Simulation summary

| Formula | Space group | System | Method | Result |
|---|---|---|---|---|
| ordered InGa0.5Al0.5Se3 | C2/c, no. 15 | (0 1 0) facet, film thickness 8.2 Å | r2SCAN | CBM depth below vacuum 5.0 eV |
| AlB2-type MgB2 | P6/mmm | (10-11) surface, 8.5 Å film | r2SCAN | vacuum work function 3.5 eV |